Computed values

Sr2CrTeO6 in P-1, triclinic by PBE+U -> magnetization M 0.00 Bohr magnetons per atom
MgCrFe4O8 in Imm2 by r2SCAN -> magnetization M 0.26 Bohr magnetons per atom